Simulation summary

Calculations on the (001) surface of PtPb4 (space group Ccce) (10.0 Å film) with PBEsol yield a work function of 4.04 eV.
Calculations on a nanosheet of Mo1 S4 Sn1 (space group No. 8) (2-layer slab) with LDA yield a work function of 6.06 eV.
Calculations on the (001) surface of CrB-type NbB (space group Cmcm) (7.9 Å film) with PBEsol yield a work function of 3.50 eV. Experimentally, NbB (Cmcm) has a work function of 3.58 eV (extrapolated to 0 K from linear high-temperature dependence).
Calculations on the (0 0 1) facet of Ag1 W2 (space group No. 69) (13.9 Å thick film) with PBEsol yield a work function of 5.76 eV.
With LDA, we obtain for the (1 0 0) facet of La1 Ni2 P2 (space group No. 139) (8.0 Å thick film) a work function of 4.15 eV.
With PBE+rVV10L, we obtain for a nanosheet of Br1 Fe2 P1 (space group No. 99) (3-layer slab) (remark: doubtful) a work function of 5.44 eV.
Calculations on the (1 1 0) facet of Co1 Ru1 Si2 (space group No. 123) (8.2 Å thick film) with PBE yield a work function of 4.71 eV.
Calculations on a thin film exposing the (100) face of ordered W0.5Mo0.5Si2 (film thickness ca. 8 Å, Miller indices {001} referred to the underlying tetragonal lattice) with PBEsol yield a work function of 4.52 eV.
Calculations on the (1 0 0) facet of Cu3 In1 O2 (space group No. 3) (13.7 Å thick film) with PBE yield a work function of 3.97 eV.
Calculations on the (11-20) facet of C1 N1 Ti2 (space group No. 166) (7.6 Å thick film) with WC yield a work function of 3.39 eV.
Calculations on a thin film exposing the (110) face of Ge1 Se2 (approximately 7 Å thick, with O on the outermost Se sites) with LDA yield a work function of 4.95 eV.
With r²SCAN, we obtain for the (0 1 0) facet of ordered Cs0.2K0.8 (space group No. 12) (14.7 Å thick film) a work function of 2.25 eV.
Calculations on the (0 0 1) facet of Mo1 Si6 W2 (space group No. 21) (13.2 Å thick film) with PBEsol yield a work function of 4.33 eV.
Calculations on the (11-20) facet of Au1 Cu1 Sn2 (space group No. 164) (4.3 Å thick film) with PBE yield a work function of 4.37 eV.
Calculations on the (1 1 1) facet of Cd3 Pd1 (space group No. 221) (9.6 Å thick film) with PBEsol (remark: doubtful: the k-mesh, or the interpolation on it, may be too coarse) yield a work function of 4.50 eV.
With LDA, we obtain for a thin film exposing the (110) face of Al1 Au2 (approximately 9 Å thick, with Be on the outermost Al sites) a work function of 5.22 eV.
Calculations on the (1 0 0) facet of Ge1 Ni1 Pt1 Si1 (space group No. 31) (3.5 Å thick film) with PBEsol yield a work function of 4.86 eV.
Calculations on the (110) surface of HfPdBi (space group I4mm) (7.2 Å film) with PBEsol yield a work function of 4.00 eV.
With PBE, we obtain for the (1 1 1) facet of L12-ordered Fe3Pt (6.4 Å thick film) a work function of 4.79 eV.
Calculations on a thin film exposing the (11-20) face of C1 Ta1 Ti1 (approximately 9 Å thick, with V on the outermost Ta sites) with r²SCAN yield a work function of 3.38 eV.
With PBE+D3, we obtain for the (1 1 1) facet of face-centered cubic Cu (12.6 Å thick film) a work function of 4.86 eV. In experiments on it, the work function is 4.9 eV (single crystal, (111) face, photoemission).
Calculations on a neutral Nb vacancy (VNb) in a sheet of Nb1 Se2 (36-atom simulation cell) with PBEsol yield a work function of 5.06 eV.
With r²SCAN, we obtain for the (100) surface of PdAuSn8 (space group C222) (13.2 Å film) a work function of 4.32 eV.
With PBEsol, we obtain for the (10-10) facet of N1 W1 (space group No. 186) (5.1 Å thick film) a work function of 5.02 eV. In experiments on N1 W1 (phase not stated), the work function is 5 eV (capacitor top electrode material).